Formula; Case; Theory; Remark; O 1s chemical shift in binding energy, referenced to the average of all O sites in the defect-free film [eV]
low-density a-InGaZnO4 (ρ = 5.53 g/cm³); O atom (neighbours Ga at 1.86 Å (which has 4 O), Zn at 1.94 Å (4 O), In at 2.32 Å (6 O), In at 2.40 Å (6 O)), quenched structure 4, no defects; LAK ΔSCF on r²SCAN geometries; "not checked against measurements; a learned potential made the glass"; -0.01